Q: What does PBEsol+D3(BJ) give for Rb2Ga2As2O [C2/m]?
A: The calculated smallest direct gap is 1.122 eV.